Compound; Space group; System; Functional; Work function [eV]; lab value
tetragonal Ni-Pt compound Ni3Pt; P4/mmm; (1 0 0) surface, terminated by 2 Ni over NiPt; r²SCAN; 4.3; -
La4ZnIn3; P4/mmm; (100) surface, ending in 4 La over ZnIn3; r²SCAN; 2.9; -
MgMnIn4Se8; R3m; (01-12) surface, ending in half a plane of Mg over Se; r2SCAN+rVV10; 4.9; -
rhombohedral BaHf4S8 (barium hafnium sulfide); R-3m; (10-11) surface, terminated by 2 S over BaHf2; r2SCAN+rVV10; 4.0; -
orthorhombic Mg-Rh compound MgRh3; Imm2; (1 0 1) surface, terminated by 2 Rh over MgRh; r²SCAN; 4.7; -
orthorhombic Nb-Fe-Al compound NbFe6Al5; Immm; (0 0 1) surface, terminated by Fe2Al2 over NbFe2Al; r²SCAN; 4.8; -
corundum-type V2O3; R-3c; (01-12) surface, terminated by O over V; r²SCAN; 3.9; V2O3 (R-3c): work function 4.9 eV (average for clean surface)
Sc8C2N3; C2/m; (001) surface, ending in 3 Sc over Sc; r²SCAN; 4.4; -
Ca8Al3; P-1; (010) surface, ending in half a plane of Ca over Al and 2 Ca; r²SCAN; 3.0; -
delta-AuSn; P63/mmc; (0001) surface, ending in Sn over Au; r²SCAN; 4.3; -
rhombohedral Ti2In2N (titanium indium nitride); R-3m; (10-11) surface, terminated by half a plane of N over Ti; r²SCAN; 4.2; -
orthorhombic ordered Hf1.5Zr0.5Ga; Fmm2; (1 1 1) surface, terminated by Hf over Ga, Hf and Hf; r²SCAN; 3.7; -
cubic Gd4Ru6O19 (gadolinium ruthenium oxide); I23; (2 1 1) surface, terminated by O (out of 3 O) over O; r²SCAN; 4.3; -
orthorhombic Sc3RuRh2Ge3 (scandium ruthenium rhodium germanide); Amm2; (1 0 2) surface, terminated by RuGe over Sc; r²SCAN; 4.3; -
Mn3Fe3Ga2; Pmmm; (010) surface, ending in MnFeGa2 over Mn2Fe2; r²SCAN; 4.2; -
hexagonal CaAs (calcium arsenide); P-62m; (0001) surface, terminated by As over 3 Ca; r2SCAN+rVV10; 3.2; -
monoclinic Bi4Sb3Te; Pm; (1 0 0) surface, terminated by 0.5 Te (out of SbTe) over 2 Bi; r2SCAN+rVV10; 4.3; -
half-Heusler ZrRhBi; -; (1 1 1) surface, terminated by Zr over Rh; r²SCAN; 3.4; -
cubic Eu-Hg compound EuHg; Pm-3m; (1 1 1) surface, terminated by half a plane of Hg over Eu; r²SCAN; 2.8; -
monoclinic Ta-Mo compound Ta7Mo; C2/m; (0 1 0) surface, terminated by Ta7Mo over Ta7Mo; r²SCAN; 4.8; -
monoclinic Mg-Ir-Au compound Mg8Ir2Au; C2/m; (2 0 1) surface, terminated by Mg over Mg and Mg; r²SCAN; 3.4; -
orthorhombic HfFeP (hafnium iron phosphide); Pnma; (1 0 0) surface, terminated by Hf over Hf; r²SCAN; 3.8; -
C15 HfFe2; -; (1 1 1) surface, terminated by Hf over Fe; r²SCAN; 3.8; -
Nb2AlC MAX phase; P63/mmc; (10-11) surface, ending in half a plane of C over Al; r²SCAN; 4.3; -
hexagonal DyPtP (dysprosium platinum phosphide); P-6m2; (10-10) surface, terminated by Pt over Dy; r²SCAN; 4.4; -
full-Heusler Co2MnGe; -; (1 0 0) surface, terminated by 2 Co over MnGe; r²SCAN; 4.2; -
rhombohedral FeRh4Si2 (iron rhodium silicide); R-3m; (10-11) surface, terminated by Rh over Si, Rh and Fe; r²SCAN; 4.4; -
HfNiCuSi2; I-4m2; (001) surface, ending in half a plane of NiCu over Si; r²SCAN; 4.0; -
LaNi4Rh; Cmmm; (001) surface, ending in LaNi2 over Ni2Rh; r²SCAN; 3.6; -
orthorhombic SrCaSnN (strontium calcium tin nitride); Cmcm; (0 1 0) surface, terminated by half a plane of Sr over Sn; r²SCAN; 2.2; -
Heusler TmAu2In; -; (1 0 0) surface, terminated by TmIn over 2 Au; r²SCAN; 3.6; -
hexagonal Al5O8 (aluminum oxide); P63mc; (0001) surface, terminated by Al over 3 O; r²SCAN; 8.6; -